Within rev-vdW-DF2//r²SCAN+rVV10, a neutral Al atom on Ge's site in Ge(001) surface with a 2×1 surface unit cell and Cl termination (periodic surface cell, 1.28 nm²) (remark: r2SCAN+rVV10 missed its lab check) is found to have a layer-9-to-top-layer segregation energy, negative values favour segregation of -0.80 eV, an E_seg(9→2), negative = favourable of 0.10 eV, a segregation energy to the 3rd atomic layer from the 9th, between the dimer rows (negative = energetically favored) of -0.16 eV, an E(layer 3, under a dimer row) − E(layer 9) of 0.22 eV, a segregation energy from layer 9 to layer 4 (between dimer rows), negative if favorable of -0.07 eV and a fourth-layer segregation energy under a dimer row, referenced to the ninth layer, negative if favourable of 0.11 eV. Within HSE06-D3(BJ)//r²SCAN+rVV10, a neutral Ga atom on Si's site in Br-covered Si(001)-2×1 (2.36 nm² cell) (remark: r2SCAN+rVV10 missed its lab check; its electronic state is in doubt) is found to have a layer-9-to-top-layer segregation energy, negative values favour segregation of -0.24 eV, an E_seg(9→2), negative = favourable of -0.01 eV, a segregation energy to the 3rd atomic layer from the 9th, between the dimer rows (negative = energetically favored) of -0.13 eV, an E(layer 3, under a dimer row) − E(layer 9) of 0.15 eV, a segregation energy from layer 9 to layer 4 (between dimer rows), negative if favorable of -0.09 eV and a fourth-layer segregation energy under a dimer row, referenced to the ninth layer, negative if favourable of 0.09 eV. A neutral In atom on Si's site in clean silicon (001) 2×1 surface under an equibiaxial in-plane strain of +1.5% (periodic surface cell, 2.44 nm²) was studied in RPBE//r²SCAN+rVV10 (remark: r2SCAN+rVV10 missed its lab check; a bare dimer is flat rather than buckled in some state; may include the trapping of the dopant's carrier; on this stretched face a flat dimer may be lower), where its layer-9-to-top-layer segregation energy, negative values favour segregation equals -1.63 eV, its segregation energy to the 3rd atomic layer from the 9th, between the dimer rows (negative = energetically favored) equals -0.58 eV, its segregation energy from layer 9 to layer 4 (between dimer rows), negative if favorable equals -0.39 eV and its energy change on moving the atom from the ninth to the sixth layer equals 0.03 eV. A neutral S atom on Si's site in Si(001)-(2×1)-H surface with the in-plane lattice strained +3.0% from its unstrained value (periodic surface cell, 2.51 nm²) was studied in r²SCAN+rVV10 (remark: this method missed its lab check; may include the trapping of the dopant's carrier), where its layer-9-to-top-layer segregation energy, negative values favour segregation equals 0.29 eV, its E(layer 3, under a dimer row) − E(layer 9) equals -0.32 eV, its fourth-layer segregation energy under a dimer row, referenced to the ninth layer, negative if favourable equals -0.11 eV and its segregation energy from the ninth atomic layer to the top atomic layer, with that site's H released to the gas as ½ H2, negative if favourable equals -1.21 eV.